Simulation summary

Task: estimate the r2SCAN result for Ba5O15Ta4 [P-3m1, trigonal].
Answer: mass per unit volume 7.93 g cm⁻³, formation energy ΔE_cp relative to the most competing phases -41 meV per atom and E_coh 6.81 eV per atom

Q: What does r²SCAN+rVV10 give for a Pb2SSe(10-17) slab [R-3m, rhombohedral]?
A: The surface energy per unit area is 0.46 J m-2.

Task: estimate the r²SCAN+rVV10 result for MgTiN2 [R-3m].
Answer: m*_e along the lightest axis 0.44 m_e, largest principal value of the conduction-band effective mass tensor 0.57 m_e, splitting between the lowest and next conduction bands at the conduction band minimum 2.50 eV, minimum energy separation to the next conduction band for states near the CBM 2.37 eV, absolute CBM offset between spin channels 0.00 eV and m_h* along the lightest direction 0.35 m_e

Task: estimate the HSE06 result for pyrochlore Hf2Ho2O7 (remark: 4f levels left out).
Answer: theoretical energy band gap 4.56 eV

Q: What does r2SCAN give for a CdK2Sb2Sr(010) slab [Pmc21, orthorhombic]?
A: The VBM depth below vacuum is 1.97 eV.

Task: estimate the HSE06 result for Be2MgN2 [P-3m1, trigonal].
Answer: formation energy from the elements -1.13 eV per atom

Q: What does r2SCAN give for Al2InNi5 [I4/mmm, tetragonal]?
A: The mass per unit volume is 7.88 g cm⁻³, the formation energy ΔE_cp relative to the most competing phases is 77 meV per atom, the E_coh is 4.47 eV per atom and the Fermi-level density of states is 0.57 per eV per atom.

Q: What does r2SCAN give for Sc4PtTe [P21/m]?
A: The cell volume per atom is 21.9 A^3/atom.

Q: What does r2SCAN give for tetragonal SrTiO3 [I4/mcm]?
A: The particle elongation (Gibbs–Wulff construction) is 1.08, the equilibrium morphology flatness is 1, the dominant facet family's share of the equilibrium crystal shape (ECS) area is 23 %, the surface energy weighted by Wulff facet area fractions is 1.227 J m-2, the formation energy of a 5-nanometer particle is -3.342 eV per atom and the ECS sphericity is 0.98.

Q: What does r2SCAN give for interstitial Cl in Ba2Sc2O5 [Pbam] (remark: with one O atom pushed out of its site)?
A: The volume change on inserting one Cl atom is 25.8 Å³.

Task: estimate the r2SCAN result for Ru3SiV2 [Cmmm, orthorhombic].
Answer: theoretical energy band gap 0.00 eV

Task: estimate the HSE06 result for Sr7Pb3N2 [Cmmm].
Answer: theoretical energy band gap 0.00 eV

Q: What does HSE06 give for Cu2ZnSiSe2S2 [C2]?
A: The theoretical smallest direct gap is 2.47 eV and the theoretical energy gap including spin-orbit interaction is 2.43 eV.

Task: estimate the r2SCAN result for a S(i) center in alpha′-Ga2S3 [Cc, monoclinic].
Answer: E_b of one added S atom -1.46 eV, volume change on inserting one S atom 28.5 Å³ and change in the cell's net magnetic moment due to a single sulfur interstitial 0.00 μ_B

Task: estimate the r2SCAN result for NdPd2Pt3 [P6/mmm, hexagonal].
Answer: formation energy from the elements -0.72 eV per atom

Q: What does r2SCAN give for Be2MnSi [R3m, rhombohedral]?
A: The bulk modulus B_0 is 107 GPa.